According to HSE06 on r2SCAN geometries, CdTe (F-43m) with Sb on 3.12% of the Te sites (4.5×10²⁰ cm⁻³) (periodic array of neutral dopants, at the undoped r2SCAN+rVV10 lattice, no spin-orbit coupling) (remark: not checked against measurements; the mass is rough, as the band is strongly mixed) has a band velocity relative to the undoped band's (corrected for the array's band folding, at the Fermi surface) of 1.
At the DFT-r2SCAN level, Ga on Hf's site next to Si on Hf's site in HfZrO4 in Pc (an ordered alloy, in its lowest form at each charge) (remark: not checked against measurements) shows a lowest principal value of the elastic dipole (positive if it expands the crystal) (charge -1, Fermi level at the valence band top) of -8.2 eV, a middle principal value of the elastic dipole (positive if it expands the crystal) (charge -1, Fermi level at the valence band top) of 8.7 eV and a highest principal value of the elastic dipole (positive if it expands the crystal) (charge -1, Fermi level at the valence band top) of 13.5 eV.
At the r2SCAN+rVV10 level, a 4-atom titanium cluster on the bare (110) surface of rutile TiO₂ (energetically best mounded or standing shape) (remark: depends on the slab's thickness) shows a shortest Ti-Ti distance within the cluster of 2.61 Å, a shortest distance to a surface O atom of 1.90 Å, a net Bader charge on the cluster of 3.59 e, a net Hirshfeld spin moment on the cluster of 2.7 μB and an adhesion energy against the free cluster frozen in this shape (positive if bound) of 11.92 eV.
At the r2SCAN-D4/SMD//B3LYP-D4 with 12 explicit outer waters level, the aqueous deprotonation reaction [VO(C₆H₇O₇)(OH)(H₂O)]⁺ → [VO(C₆H₆O₇)(OH)(H₂O)] + H⁺ (ligand, in any protonation state: citrate) (remark: the same calculation in ωB97M-V/SMD missed its lab check; the method's mean absolute error on like measurements is 2.6 log units) shows a pKa at 25 °C of -3.0.
According to DFT-HSE06, substitutional B on the Bi site (B_{Bi}) in BiSbTe₃ in P2/m, no. 10 (atomically ordered alloy, each species in equilibrium with its pure elemental phase) (remark: an unsure finite-size correction; not checked against measurements) has a formation energy with Fermi level in mid gap of 2.14 eV, a most stable charge with Fermi level in mid gap of 0.00 e and a formation energy with Fermi level at valence band top (charge 0) of 2.14 eV.
At the r2SCAN-D4//rev-vdW-DF2 level, solid Pd(C8H11O2)2 (C8H11O2 has SMILES CC(=O)C1=C([O-])CCCC1) (molecular lattice, primitive orthorhombic, sp. gr. Pbca, Z = 4) (remark: the same calculation in rev-vdW-DF2 missed its lab check on differences between like compounds; melting and decomposition are ignored; this method overstates metal-organics' vapor pressures, on average over tenfold) shows a log10 of the vapor pressure in Pa (25 °C) of -8.9, a log10 of the vapor pressure in Pa (225 °C) of 1.8, a log10 of the vapor pressure in Pa (275 °C) of 3.2, a log10 of the vapor pressure in Pa (325 °C) of 4.4 and a sublimation temperature at a vapor pressure of 1 Torr of 510 K.
At the rev-vdW-DF2//r2SCAN+rVV10 level, the etch step *PH2 + *PH → *P + PH3(g) (PH3 forming from PH2 and a neighbouring PH; once the site has reacted with 3 HF) on bare (110) surface of GaP (simulation cell of 1.25 nm²) (remark: not checked against measurements; other bonds change too; the initial surface may have a lower form) shows a reaction energy (to the separated products, at the best site found) of 1.29 eV.
At the DFT-r2SCAN level, a Si vacancy with added 3 H near the interface of pseudomorphic Si0.5Ge0.5 on Si(001) (3.4 Å into the Si from interface 1) (remark: one site in one model; not checked against measurements) shows a binding energy (positive if bound) relative to 3 separate atoms of interstitial H 6.8 Å into the Si (Fermi level at the VBM of Si0.5Ge0.5) of 6.79 eV, a binding energy (positive if bound) relative to 3 separate atoms of interstitial H 6.8 Å into the Si (Fermi level at mid-gap of Si0.5Ge0.5) of 6.34 eV and a binding energy (positive if bound) relative to 3 separate atoms of interstitial H 6.8 Å into the Si (Fermi level at the CBM of Si0.5Ge0.5) of 5.48 eV.
At the PBE0-D3(BJ) on r2SCAN+rVV10 geometries level, the reaction Si-O + NH3 → Si-NH2 + H-O of one molecule with one Si-O bond in amorphous La2Si2O7 (at one 1.71 Å bond picked as typical, with the attacked Si bonded to 4 O, and the leaving O to 2 Si and 1 La at angles of 88° and 127° to the bond) (remark: barely checked against measurements; a learned potential made the glass; other bonds change too; probably about 0.2 eV too low, to judge by coupled cluster on molecules; the search is unsure in glasses with a metal; the highest of 2 saddles; includes a lasting rearrangement of the glass; a higher saddle may lie on the way) shows a transition-state energy (relative to the free gas and the empty glass) of 2.16 eV.
According to r2SCAN+rVV10, the reaction Y-O-H* + InMe3 → Y-O-InMe2* + CH4 (next cycle's ligand exchange; following O-H* + YCp3 → O-Y(C5H5)2* + CpH and then O-Y(C5H5)2* + H2O → O-Y(C5H5)(OH)* + CpH and then O-Y(C5H5)(OH)* + H2O → O-Y(OH)2* + CpH; the grafted Y is bonded to three O and one OH of the surface) on α-cristobalite SiO2(101) with 4.9 single silanols per nm² (1.63 nm² cell) (remark: a surface group had already gained or lost an atom, unlike in the equation; the reference surface relaxed to a lower form; the starting fragment isn't quite the equation's) has a highest occupied level of the slab (before the step, relative to vacuum) of -6.71 eV, a lowest unoccupied level of the slab (before the step, relative to vacuum) of -1.50 eV and a change in the cell's outward dipole (at the transition state, from the surface before the step) of -0.30 e Å.
At the RPBE + harmonic transition-state theory on rescaled rev-vdW-DF2 geometries and vibrations level, inward migration of atomic oxygen at the (10-11) surface of ruthenium (O coverage 1.5 atoms/nm², from the most stable surface site to the most stable subsurface site up to 2.15 Å deep) (remark: the same calculation in rev-vdW-DF2 missed its lab check) shows a log10 of the rate constant in s⁻¹ (200 °C) of -21.9, a log10 of the rate constant in s⁻¹ (300 °C) of -15.8 and a log10 of the rate constant in s⁻¹ (400 °C) of -11.5.
According to DFT-r2SCAN, Sn substituting for Ni at the Σ3 (111)[1-10] symmetric tilt grain boundary in CsCl-type NiAl (7.04 solute atoms per nm²) (remark: the solute changed the boundary's structure) has a shortest Sn-Ni distance of 2.53 Å, a shortest Sn-Al distance of 2.87 Å, a Bader charge of the Sn solute of -0.12 e and an expansion normal to the boundary, relative to the clean one of 1.18 Å.
According to r2SCAN+rVV10, a surface Pd atom (bonded to H and 9 Pd; level with the adsorbate-free surface's top heavy atom; one of 2 alike) beside reacted HCl (split into Cl (on Pd) and H (on Pd)) on pristine Pd(111) (adsorbed at an areal density of 0.95/nm²) (remark: other products may be lower) has a bond length Pd-H of 1.78 Å, a shortest bond length Pd-Pd of 2.71 Å and a longest bond length Pd-Pd of 2.83 Å.
At the DFT-r2SCAN level, Sb substituting for As at the As-core 60° perfect dislocation in gallium arsenide (GaAs) in F-43m, no. 216 (Burgers vector 1/2⟨110⟩, line along ⟨110⟩, glide plane (111), core structure: glide set, with a 5/7 ring and a single period, one defect per 16.0 Å of line) (remark: this method missed its lab check in Si) shows a binding energy to the dislocation (positive if they attract, charge 0) of 0.38 eV.
According to optB88-vdW//rev-vdW-DF2, the dissociation of adsorbed SiH₂I₂ into adsorbed SiH₂I and I on the Cl-covered, Si-terminated NiSi₂(111) surface (8.7 Cl nm⁻²) (in-plane cell area 1.15 nm²) (remark: not checked against measurements; the surface itself rearranges; the layer rearranges into a higher form than its reference, and a lower one may exist; an adsorbed state may be short-lived) has a reaction energy (each species adsorbed separately) of 1.46 eV.
At the PBEsol ΔSCF on r2SCAN+rVV10 geometries level, a Si atom (in H2ISi; bonded to 2 H and I, and to O of the surface) of reacted SiH2I2 (split into H2ISi (on O) and I (on In)) on clean (111) facet of bixbyite-structured In₂O₃ (adsorbed at an areal density of 0.56/nm²) (remark: not checked against measurements; other products may be lower) shows a core-level Si 2p3/2 binding-energy shift (relative to Si bonded to 2 H and 2 I in gaseous SiH2I2) of -0.67 eV.
According to PW6B95-D3(BJ)//ωB97X-D3(BJ), the gas-phase oxidative addition of HI to Rh(Me-amd)(CO)₂ to give RhH(Me-amd)I(CO)₂ (Me-amd: N,N'-dimethylacetamidinate) (remark: the same calculation in ωB97M-V missed its lab check on activation energies) has an activation enthalpy at 298 K (from separated reactants, singlet path) of 10.2 kJ/mol.
At the rev-vdW-DF2 level, the band of the bend of OH bonded to Ga and In (the highest in wavenumber of 4 such; one mode per cell) at the reacting site before the step O-H* + MoO2Cl2 → O-MoO2Cl* + HCl on amorphous InGaZnO4 with 6.9 OH per nm² (1.2 nm² cell) (remark: not checked against measurements; one small patch, and a learned potential made the glass) shows an infrared intensity (per cell, field normal to the surface) of 4.8 km/mol.
According to DFT-r2SCAN, a pair made of substitutional Y on the La site and substitutional Zr on the La site (Y_{La}–Zr_{La}) in hexagonal La₂O₃ (charge state -1) (remark: such values missed their lab check) has an initial-state O 1s binding-energy shift from the perfect crystal (mean over 2 atoms 4.2 Å from the defect's centre) of -0.33 eV and an initial-state O 1s binding-energy shift from the perfect crystal (one atom 4.4 Å from the defect's centre) of 0.06 eV.
At the ωB97M-V/C-PCM//B3LYP-D4 level, the aqueous cleavage of the Ge-O bond of Ge(OH)3-OGe(OH)3 (a cluster model of GeO2) by acid hydrolysis with H3O⁺ (4 further explicit waters, etchant at 1 mol/L, an alternative to the lowest path found, associative path) (remark: this method missed its lab check; probably too high, as the hydronium must stay beside the bond) shows a Gibbs energy barrier at 25 °C (largest rise from the reactants or any minimum reached first) of 55.2 kJ/mol.
According to ωB97X-D3(BJ), the transition state of the gas-phase reaction CoCp2 + Si(OCH3)(OSiH3)3 → Co(CH3O)Cp + Si(OSiH3)3(cyclo[CHCHCHCHCH]) (quartet path; second reactant: a molecular model of a methoxy group; surface modeled: silica) (remark: another of the model's groups binds in the highest saddle, which may lie too low) has a net spin population on the first reactant's atoms of 2.91.
At the r2SCAN ΔSCF on r2SCAN+rVV10 geometries level, an O atom (bonded to H and O; donating an H bond to O) of intact adsorbed H2O2 on bare monoclinic ZrO2(-111) (coverage 0.75 per nm²) (remark: its lab check passed, but had no case like this; at best metastable, as a reacted form is lower; less sure, as electrons probably drifted into a level that the hole pulls down) shows a core-level O 1s binding energy (from the vacuum level of the adsorbate-free surface, calibrated to one measured line) of 538.13 eV, a core-level O 1s binding-energy shift (relative to the substrate's own line) of 2.98 eV and a final-state (screening) part of the O 1s shift (relative to the substrate's own line) of 1.34 eV.
According to DD-PBE0 on HSE06 geometries, substitutional Y on the Zr site (Y_{Zr}) in zircon-type ZrSiO₄ (charge 0, spin 1/2, about C1 symmetry, nucleus: Zr with 8 O at 2.06 to 2.31 Å, 2.13 Å from the atom with the most spin) (remark: the defect's images may have set the spin's place) has a quadrupole coupling eQVzz/h of ⁹¹Zr of -21.6 MHz and a net spin on the atom (in its Voronoi cell) of -0.014 electrons.
According to r2SCAN+rVV10, the removal of one surface atom as ZrF4(g) on F-covered ZrN(100) at a coverage of 4.8 F atoms/nm², starting from the clean surface (surface area of 0.84 nm² per cell) (remark: not checked against measurements; an upper bound) has a removal energy (at the easiest site found, with any ligands taken from the surface) of 5.71 eV.
According to DFT-r2SCAN, an O atom (bonded to 3 Ga; 3.18 Å from the defect) at an O vacancy (charge +2; the missing O was bonded to 3 Ga; nearest metals Ga at 2.1 Å, Ga at 2.5 Å, Ga at 2.8 Å, Ga at 3.1 Å and Ga at 3.2 Å) in amorphous In-Ga oxide (In:Ga = 1:5) (remark: not checked against measurements; a learned potential made the glass; without the cell's charged background, about 0.2 eV higher per unit of positive charge; with the core hole its sign may differ) has an initial-state O 1s binding-energy shift (relative to its element's mean in the defect-free film) of 0.62 eV and an initial-state O 1s binding-energy shift (relative to the same atom without the defect) of -0.04 eV.
At the RPBE on r2SCAN geometries level, W diffusion by exchange with a vacancy in Ni-Al compound Ni₂Al₃ in P-3m1, no. 164 (replacing aluminum, with an aluminum-site vacancy as its partner) (remark: the same calculation in r2SCAN missed its lab check) shows an activation energy of diffusion at a fixed vacancy concentration of 0.90 eV.
At the DFT-r2SCAN level, a pair made of substitutional N on the P site and a vacant P site (N_{P}–Va_{P}) in indium phosphide (InP) (charge +1, C1 symmetry, local vibrational mode: the 2nd highest of 3) (remark: the structure may be metastable in r2SCAN) shows an isotope shift of the harmonic wavenumber (¹⁵N in place of ¹⁴N at the defect's N) of -13.4 cm-1.
According to r2SCAN-D4/SMD//B3LYP-D4, aqueous-phase scission of the tungsten–oxygen bond in WO₂(OH)-OWO₂OH (a molecular model for WO₃) by the H₂PO₄⁻ ion (alternative path (not the lowest found) with the incoming ligand adding to the metal first, 3 extra explicit waters, 1 M etchant) (remark: this method missed its lab check; the metal has fewer neighbors than in many solids, so may react far more easily than its film; the metal may hold too few waters; ωB97M-V's barriers on metals are below measured ones; forms with a further bridge, which can be much lower, were left out) has a Gibbs energy barrier at 25 °C (largest rise from the reactants or any minimum reached first) of 42.8 kJ/mol.
According to r2SCAN+rVV10//rev-vdW-DF2, *BH₃ → *BH₂ + *H on Mo(321) predosed with boron to 16.2 atoms nm⁻² (in-plane cell area 1.11 nm²) (remark: not checked against measurements; the search may have missed a lower arrangement of the layer) has a reaction energy (each species adsorbed separately) of -0.18 eV.
According to r2SCAN-D4//ωB97X-D3(BJ), the gas-phase abstraction Sb(N(CH3)2)3 + NH2 → Sb(CH3NCH2)(N(CH3)2)2 + NH3 (remark: the same calculation in ωB97M-V missed its lab check on activation energies) has an activation enthalpy at 298 K (from separated reactants, doublet path) of -15.2 kJ/mol.
At the DFT-r2SCAN level, a Ga atom (bonded to 4 O; to 5 O without the defect; 3.50 Å from the defect) at an O vacancy holding two H (charge 0; as two H on metals; the missing O was bonded to 2 In and 2 Ga; nearest metals Ga at 1.6 Å, Ga at 1.9 Å, In at 2.9 Å, In at 3.4 Å and In at 3.5 Å) in amorphous In-Ga-Zn oxide (In:Ga:Zn = 3:2:1) (remark: not checked against measurements; a learned potential made the glass; includes a lasting rearrangement of the glass; with the core hole its sign may differ) shows an initial-state Ga 1s binding-energy shift (relative to its element's mean in the defect-free film) of 0.29 eV and an initial-state Ga 1s binding-energy shift (relative to the same atom without the defect) of 0.39 eV.
At the HSE06-D3(BJ)//r2SCAN+rVV10 level, the etch step (*Si)2(*SiH)Si• + CH2F2(g) → (*Si)2(*SiH)SiF + CH2F(g) (the dangling bond taking F from CH2F2) on Si(100)-(2×1), with one H on each dimer atom (1.18 nm² cell) (remark: its k-points omit Γ, so the gap may be too wide) shows a theoretical gap of the thin slab with its surface states (before the step) of 1.47 eV, a highest occupied level of the slab (before the step, relative to vacuum) of -5.29 eV, a lowest unoccupied level of the slab (before the step, relative to vacuum) of -3.82 eV, a theoretical gap of the thin slab with its surface states (at the transition state) of 0.85 eV, a theoretical gap of the thin slab with its surface states (after the step, with any gaseous product gone) of 2.09 eV and a highest occupied level of the slab (after the step, with any gaseous product gone, relative to vacuum) of -5.70 eV.